{"compound": "rock-salt HgSe", "system": "started as I4/mmm", "experiment": "HgSe (F-43m): band gap 0.0 eV (zero-gap material)", "method": "DFT-PBEsol", "computed energy band gap [eV]": 0.00}
{"compound": "Hf2FeCo6", "space_group": "C2/m, no. 12", "method": "PET-OMat-S (machine-learned potential)", "bulk modulus B0 [GPa]": 156}
{"compound": "Sc2MnRh3", "space_group": "P-3m1, no. 164", "method": "mBEEF", "electronic density of states near the Fermi level (within about 0.2 eV) [states/eV per atom]": 0.300, "spin polarisation near the Fermi level [%]": -4.35, "max. atomic spin moment ms [Bohr magnetons]": 4.135}
{"compound": "Co4Ni3", "space_group": "I4/mmm, no. 139", "method": "PET-OMat-S (machine-learned potential)", "E_f [eV per atom]": 0.00}
{"compound": "InAl3STe5", "space_group": "Cm, no. 8", "system": "at 4.5 GPa", "method": "r²SCAN+rVV10", "longest In bond length in the first coordination shell [Å]": 2.855, "relative volume variation [%]": -11.96}
{"compound": "C12H12Cl4N2Ni", "space_group": "P-1, no. 2", "method": "HSE06+D3(BJ)", "electron band mass [mₑ]": 1.11}
{"compound": "Ge2ZrF8", "space_group": "C2/m, no. 12", "system": "+1% uniaxial strain along [010]", "method": "r²SCAN+rVV10", "remark": "doubtful: differences from other cells or methods may come from unequal k-meshes, smearings or other settings", "electron band mass [mₑ]": 1.82}
{"compound": "CuGeF4", "space_group": "C2/c, no. 15", "system": "at 9 GPa", "method": "AM05", "max. atomic spin moment ms [Bohr magnetons]": 0.626}
{"compound": "VAu2", "space_group": "Cmcm, no. 63", "system": "+2.4% biaxial strain in the (010) plane", "method": "PBEsol+DMFT", "highest long-lived on-site d-electron moment in the paramagnetic (PM) phase [Bohr magnetons]": 2.468, "max. d-shell μ_inst [Bohr magnetons]": 2.881}
{"compound": "Xe", "space_group": "Im-3m", "experiment": "Xe (solid, Fm-3m): band gap 9.28 eV (exciton absorption spectrum)", "method": "TASK", "computed Eg^dir [eV]": 10.05}
{"compound": "MgCu4Sn-type MgYNi4", "system": "+2% uniaxial strain along [110]", "method": "MS2", "electronic density of states near the Fermi level (within about 0.2 eV) [states/eV per atom]": 0.629}
{"compound": "ordered Sr0.75Ca0.25O3", "space_group": "C2, no. 5", "system": "+5.4% shear strain between [010] and [001]", "method": "SevenNet-l3i5 (machine-learned potential)", "remark": "doubtful: it relaxed to a cell whose proportions differ from the given one's by over 8%", "strain-induced change in total energy [meV per atom]": 2.946, "shear component of the stress tensor [GPa]": 1.202}
{"compound": "Ti2Cu2Co2ZnAl", "space_group": "P-4m2", "method": "SevenNet-0 (machine-learned potential)", "E_f [eV per atom]": -0.38}
{"compound": "V4CrCo3", "space_group": "P4/mmm, no. 123", "system": "-2% biaxial strain in the (001) plane", "method": "DFT-PBEsol", "relative change in the (001) interplanar spacing [%]": 2.450}
{"compound": "CdSnO2", "space_group": "Pmm2, no. 25", "system": "at 8 GPa", "method": "PBEsol+D3(BJ)", "remark": "doubtful: the gap is so narrow that the bands may be crossed or inverted", "computed energy band gap [eV]": 0.12}
{"compound": "MnPdP", "space_group": "Pmmn", "system": "spins parallel", "method": "LDA+SOC", "net magnetic moment μ [μB per atom]": 0.60}